Simulation summary

1. Co1 Ga2 Mn3 V2 (R3m): r²SCAN resistivity–mean free path product along the worst axis 25.0 ×10⁻¹⁶ Ω m², spin polarization of the current 75 %
2. CaPd2Bi2 (P21/m): r²SCAN resistivity–mean free path product along the worst axis 38.0 ×10⁻¹⁶ Ω m²
3. Ca1 Ga2 Ir2 (P4/nmm): r²SCAN resistivity–mean free path product along the worst axis 47.0 ×10⁻¹⁶ Ω m²
4. Bi1 Pd6 Pt2 (C2/m): r²SCAN resistivity–mean free path product along the worst axis 14.7 ×10⁻¹⁶ Ω m²
5. Gd2 Ge5 Ir3 (Ibam): r²SCAN resistivity–mean free path product along the worst axis 38.3 ×10⁻¹⁶ Ω m²
6. Ga1 Hf4 P1 (P4/mcc): r²SCAN resistivity–mean free path product along the worst axis 34.6 ×10⁻¹⁶ Ω m²
7. In1 Mg1 Sc1 (P3m1): r²SCAN resistivity–mean free path product along the worst axis 21.2 ×10⁻¹⁶ Ω m²
8. Cu1 Mn3 Ti4 (P4/mmm): r²SCAN resistivity–mean free path product along the worst axis 15.8 ×10⁻¹⁶ Ω m², spin polarization of the current -3 %
9. Ta2 Te6 V1 (C2/m): r2SCAN+rVV10 resistivity–mean free path product along the worst axis 384 ×10⁻¹⁶ Ω m²
10. Ga1 Rh2 Sr3 (Pnma): r²SCAN resistivity–mean free path product along the worst axis 49.4 ×10⁻¹⁶ Ω m²
11. Th5Pb4 (P63/mcm): r²SCAN resistivity–mean free path product along the worst axis 45.7 ×10⁻¹⁶ Ω m²
12. Fe1 Ni14 Pd1 (Amm2): r²SCAN resistivity–mean free path product along the worst axis 8.95 ×10⁻¹⁶ Ω m², spin polarization of the current 71 %